First-principles data

Task: estimate the DFT (r2SCAN) result for Sc8N7 (Fm-3m, #225).
Answer: shear modulus 147 GPa and Young's modulus 352 GPa

Q: What does vdW-DF3-opt2 give for TaS (P-6m2, #187)?
A: The volume is 15.3 Å³/atom.

Task: estimate the r²SCAN+rVV10 result for Zr2Se3S3 (Pm, #6).
Answer: bulk modulus 38 GPa

Task: estimate the r²SCAN+U result for NiTi2O5 (Cmcm, #63).
Answer: volume 11.3 Å³/atom

Task: estimate the r²SCAN+U result for Sr2AgCu2V3O12 (Fddd, #70).
Answer: density 4.92 g/cm³ and energy above competing phases 35 meV/atom

Task: estimate the DFT (PBEsol) result for BaPdF4 (P4/mbm, #127) (element: F).
Answer: mean shielding of ¹⁹F 578 ppm and spread of ¹⁹F's shielding between its sites 0 ppm

Task: estimate the DFT (r2SCAN) result for ScTaB4 (Immm, #71).
Answer: shear modulus 257 GPa and Young's modulus 580 GPa

Q: What does Boltzmann equation in PET-MAD, on a structure that the potential relaxed and DFT didn't give for YZr2Ni3InBi2 (Imm2, #44) (temperature: 300)?
A: The share of the lattice thermal conductivity that is tunnelling between modes at 300 K by the Boltzmann equation in a learned potential is 3.00 %, the share of the heat-carrying phonons' scattering that is by four-phonon collisions at 300 K by the Boltzmann equation in a learned potential is 3.0 %, the free path beyond which half of the heat is carried at 300 K by the Boltzmann equation in a learned potential is 37.8 nm, the lattice thermal conductivity along a at 300 K by the Boltzmann equation in a learned potential is 5.59 W/(m K), the lattice thermal conductivity along b at 300 K by the Boltzmann equation in a learned potential is 4.45 W/(m K) and the lattice thermal conductivity along c at 300 K by the Boltzmann equation in a learned potential is 5.95 W/(m K).

Task: estimate the r²SCAN+D4 result for Li2Ag4Te3 (P3m1).
Answer: density 6.38 g/cm³ and energy above competing phases 33 meV/atom

Task: estimate the hybrid DFT (HSE06) result for GdB3O6 (P-1) (remark: the magnetic order is undecided).
Answer: magnetic moment 0.00 μB/atom

Task: estimate the DFT (r2SCAN) result for LaCoTeO6 (P312).
Answer: volume 12.9 Å³/atom

Q: What does DFT (r2SCAN) give for the LaPdSi3(110) surface (I4mm, #107)?
A: The surface energy is 1.12 J/m2.

Q: What does HSE06+D3 give for Ga5As5H5I2BrCl2 (Pmn21)?
A: The theoretical band gap is 2.24 eV.

Task: estimate the HSE06+D3 result for Bi2SnTe4 (R-3m, #166).
Answer: theoretical least direct gap 0.61 eV, density 7.79 g/cm³ and energy above competing phases 0 meV/atom
Experimentally, it has a density of 7.49 g/cm³ (trigonal, calculated from lattice parameters).

Task: estimate the DFT (r2SCAN) result for MgTiB4 (P6/mmm).
Answer: bulk modulus 195 GPa

Task: estimate the hybrid DFT (HSE06) result for (BF3)3(OF2)2 (C2, #5).
Answer: theoretical least direct gap 5.99 eV

Task: estimate the r²SCAN+rVV10 result for Mg4BeSe5 (I-4).
Answer: formation energy -1.32 eV/atom

Task: estimate the r²SCAN with the gap of VASP's r²SCAN, with independent particles result for antiperovskite Ca3SnO (Pm-3m, #221) (gap: own, wavelength: 365, period: 100, width: 30, height: 150).
Answer: film's refractive index n at 365 nm 3.02 and film's extinction coefficient k at 365 nm 2.03

Q: What does r²SCAN+rVV10 give for the Ta5As4(120) surface (I4/m, #87)?
A: The surface energy is 1.63 J/m2.

Q: What does Boltzmann equation in r²SCAN+rVV10 give for RbSn3Sb3 (P3m1, #156) (remark: without scattering by electrons; metallic, and in good metals electrons carry most of the heat; the lattice part leaves out scattering by electrons, so may be too high)?
A: The ratio of the best direction's lattice thermal conductivity to the worst's at 300 K by the Boltzmann equation in r2SCAN is 2.08, the lattice thermal conductivity in its worst direction at 300 K by the Boltzmann equation in r2SCAN is 0.62 W/(m K) and the mean lattice thermal conductivity at 300 K by the Boltzmann equation in r2SCAN is 1.07 W/(m K).

Task: estimate the DFT (r2SCAN) result for Li2Cu3Ag (R-3m).
Answer: bulk modulus 78 GPa

Q: What does DFT (r2SCAN) give for Zn2NF (Pna21, #33)?
A: The electronic permittivity is 3.38, the lowest optical vibration at Γ is 42 cm⁻¹, the highest vibration at Γ, with the longitudinal shift is 809 cm⁻¹ and the mean frequency of the polar vibrations is 131 cm⁻¹.

Q: What does DFT (r2SCAN) give for Na5(CN2)2(N3) (I4/mmm)?
A: The density is 2.17 g/cm³, the energy above competing phases is -3 meV/atom and the cohesive energy is 4.33 eV/atom.

Task: estimate the DD-r²SCANH with spin-orbit coupling result for WS2 (P63/mmc, #194).
Answer: theoretical band gap 1.24 eV
In experiments on it, the band gap is 1.4 eV (indirect, bulk).

Task: estimate the DFT (r2SCAN) result for Sr6Mg23In (Fm-3m, #225).
Answer: density 2.35 g/cm³, energy above competing phases 31 meV/atom, cohesive energy 1.83 eV/atom and states at Fermi level 0.51 per eV per atom

Task: estimate the G0W0 from r²SCAN result for Li2GaGeO3N (Pmn21, #31).
Answer: electrons' onset of fast impact ionisation by G0W0 11.7 eV, theoretical band gap by G0W0, as the ionisation rates use it 4.24 eV, holes' onset of fast impact ionisation by G0W0 13.0 eV and lifetime of electrons 15 eV above the conduction bottom by G0W0 3.13 fs

Task: estimate the DFT (r2SCAN) result for the WMo2Tc3Al(110) surface (P4/mmm, #123).
Answer: work function 4.75 eV

Q: What does hybrid DFT (HSE06) give for AlSbO4 (Cmm2, #35)?
A: The theoretical least direct gap is 1.35 eV, the density is 5.79 g/cm³ and the energy above competing phases is 24 meV/atom.

Q: What does r²SCAN+U give for CuAl2O4 (I41/amd, #141) (remark: without scattering by spins)?
A: The lattice thermal conductivity along a at 300 K by the Boltzmann equation in r2SCAN+U is 5.99 W/(m K), the lattice thermal conductivity along b at 300 K by the Boltzmann equation in r2SCAN+U is 5.99 W/(m K), the lattice thermal conductivity along c at 300 K by the Boltzmann equation in r2SCAN+U is 6.78 W/(m K), the lattice thermal conductivity in its best direction at 300 K by the Boltzmann equation in r2SCAN+U is 6.78 W/(m K) and the mean lattice thermal conductivity with one isotope of each element at 300 K by the Boltzmann equation in r2SCAN+U is 6.27 W/(m K).

Q: What does DFT (r2SCAN) give for Be2ZrGeN4 (I-42m, #121)?
A: The magnetic moment is 0.00 μB/atom.

Task: estimate the r²SCAN+rVV10 result for TlBi3 (Im-3m, #229).
Answer: spin polarisation of the current, negative for the minority spin 0.00 %, root-mean-square Fermi velocity 13.41 10⁵ m/s, lowest plasma frequency of any direction 9.12 eV, resistivity times mean free path 8.3 10⁻¹⁶ Ω m², resistivity times mean free path, along the best axis 8.3 10⁻¹⁶ Ω m² and resistivity times mean free path, along the worst axis 8.3 10⁻¹⁶ Ω m²

Task: estimate the DFT (r2SCAN) result for IrBe2 (I4/mmm, #139).
Answer: density 11.58 g/cm³, cohesive energy 5.47 eV/atom and states at Fermi level 0.187 per eV per atom